DFT results

formula	space group	method	cell volume per atom [Å³ per atom]
tetragonal Sc3ZnAl2	P4/mmm	HSEsol	18.6